{"compound": "orthorhombic CDP", "space_group": "Fdd2, No. 43", "measured": "CsH2PO4 (P21/m): formation enthalpy = -374 kcal/mol (298 K)", "method": "HSE06", "formation enthalpy [eV atom⁻¹]": -1.96}
{"compound": "C6Al2Cl10N2S4", "space_group": "P-1", "system": "at 1 GPa", "method": "DD-r²SCANH", "theoretical Eg^dir [eV]": 2.383}